Simulation summary

r²SCAN+rVV10 on rescaled rev-vdW-DF2 geometries gives C in place of one Al atom in the top plane of the Al/Ni-terminated NiAl(110) surface (C relaxes off the site) (remark: the same calculation in rev-vdW-DF2 missed its lab check on pure metals) a substitutional incorporation energy (C supplied by gaseous CH4 minus 2 H2, displaced Al going to crystalline Al) of 4.95 eV.
PBEsol predicts that P on Ir's site in fcc Ir [Fm-3m] (remark: this method missed its lab check) has a relaxation volume ΔV_rel of -0.5 Å3, a strain derivative of the formation energy under tensile biaxial strain in the (111) plane of 20 meV/%, a strain sensitivity of the defect formation energy under [100] uniaxial tensile stress, signed minimum over orientations of -13 meV/% and a rate of change of the formation energy with uniaxial-stress tensile strain along [100], highest value over orientations of 15 meV/%.
LAK on r²SCAN geometries gives an In atom (bonded to 5 O; 3.93 Å from the defect) at an O vacancy (charge +2; the missing O was bonded to 2 In, 1 Ga and 1 Zn; nearest metals In at 2.1 Å, In at 2.3 Å, Ga at 2.4 Å, Zn at 2.9 Å and Ga at 3.3 Å) in amorphous In-Ga-Zn oxide (In:Ga:Zn = 3:1:2) (remark: such values missed their lab check, which had only other elements; a learned potential made the glass; includes a lasting rearrangement of the glass) a nuclear quadrupole interaction constant C_Q(¹¹⁵In) of -214 MHz.
LDA predicts that ZrO2:La (Pca2₁, La on 6.25% of cation sites, 1.56% of O sites vacant for charge balance), dopants filling adjacent (010) cation planes in turn (fully relaxed Zr30La2O63 supercell) has a mean static dielectric constant at fixed strain of 27.5, a static dielectric tensor component ε_11 at fixed strain, with 1 along the long axis a of 22.4, an ε_22(0), electronic plus ionic, at fixed strain of 28.5 and a clamped static relative permittivity along the polar axis c of 31.5.